First-principles data

formula  symmetry  functional  result
ZrInGa2  I-4m2  MS1  heat of formation -0.48 eV/atom
Sn4PbSeTe4  Cm  revPBE0  theoretical bandgap 1.15 eV